Computed values

| Formula | Space group | Case | Theory | Remark | Highest power factor normalised by the relaxation time at room temperature [×10¹⁰ W/(m K² s)] | Highest power factor normalised by the relaxation time at 600 K [×10¹⁰ W/(m K² s)] | Highest power factor normalised by the relaxation time at 900 K [×10¹⁰ W/(m K² s)] |
|---|---|---|---|---|---|---|---|
| ordered Mg0.25Zn0.75S | I-42m | conduction-band electrons | HSE06+SOC | - | 1.9 | 5.2 | 9.4 |
| orthorhombic perovskite MgNaH3 | - | mobile holes (h⁺) | r2SCAN+SOC | - | 13 | 38 | 59 |
| α-MoO3 | Pnma | mobile holes (h⁺) | r2SCAN+SOC | - | 17 | 34 | 51 |
| ScLaO3 | R-3c | conduction-band electrons | r2SCAN+SOC | - | 21 | 26 | 24 |
| Te2Se | R3m | mobile holes (h⁺) | r2SCAN+SOC | The undoped crystal's own electrons and holes change the coefficient by 10 μV/K or more up to 10¹⁹ per cm³ at 600 K and up to 10²⁰ at 900 K, and the second set's often at heavier doping and lower temperature too. Those values, of which some even have their sign reversed, hang on the gap, and on giving electrons and holes the same relaxation time. r2SCAN usually makes a gap too narrow. HSE06 gives these bands a gap of 0.41 eV | 56 | 120 | 160 |
| vacancy-ordered double perovskite PtCs2Cl6 | Fm-3m | mobile holes (h⁺) | r2SCAN+SOC | The holes are so heavy that they may hop rather than move in bands, which the calculation assumes | 6.9 | 5.1 | 4.3 |
| Ta2O5 | Pmma | conduction-band electrons | r2SCAN+SOC | - | 7.8 | 24 | 44 |
| beta-BaZrP2O8 | - | conduction-band electrons | HSE06+SOC | - | 4.3 | 11 | 17 |